amorphous HfO2 with 6.7 OH per nm², carrying the product of O-H* + Mo(NtBu)2(NMe2)2 → O-Mo(NtBu)2(NMe2)* + HNMe2, H2 adsorbed, 2.39 nm² cell / transition-state theory on rev-vdW-DF2//r2SCAN+rVV10 (remark: not checked against measurements; one patch of a glass that a learned potential made; the reference surface relaxed to a lower form) / log10 of the rate constant of molecular desorption in s⁻¹ (150 °C) 12.9 / log10 of the rate constant of molecular desorption in s⁻¹ (250 °C) 12.9 / log10 of the rate constant of molecular desorption in s⁻¹ (350 °C) 12.8 / log10 of the rate constant of molecular desorption in s⁻¹ (450 °C) 12.8
clean C54-TiSi₂(001), reaction HfCl4 → HfCl3* + Cl* at a full inhibitor layer of pyridine (bound by pyridine → C5H4N* + H*; 3.8 per nm²), less one molecule per cell,, 1.57 nm² cell, gas at 10 Pa / transition-state theory on rev-vdW-DF2//r2SCAN+rVV10 (remark: not checked against measurements; a higher saddle may lie on the way; the product can fall back, so it assumes a further step that takes 1 s; the slab has a lower form; with estimated vibrations) / log10 of the net rate per site in s⁻¹, ignoring competing reactions (150 °C) -18.0 / log10 of the net rate per site in s⁻¹, ignoring competing reactions (250 °C) -14.6 / log10 of the net rate per site in s⁻¹, ignoring competing reactions (350 °C) -12.3